Ge2Ta2Ti(100) surface in P4/mbm, no. 127 (10.1 Å thick film) was studied in HSEsol, where its density of states within about 0.2 eV of the Fermi energy equals 0.515 states/eV per atom.

AuMoZr2 in P4/mmm, no. 123 was studied in optB88-vdW, where its density of states within about 0.2 eV of the Fermi energy equals 0.789 states/eV per atom and its ⟨v_F⟩ equals 3.938 10⁵ m/s.